DFT results

* Mg6Te5Se (C2/m): HSE12 (remark: doubtful) CBM effective mass 0.23 m0
* ordered MgAl0.5Ga1.5O4 (Cm): r2SCAN meta-GGA CBM effective mass 0.30 m0
* GaKSe2 (C2/c): SCAN+rVV10 CBM effective mass 0.26 m0
* SbSeCl (P2_1/m), sheet, 2L: HSE06+D3(BJ) CBM effective mass 0.26 m0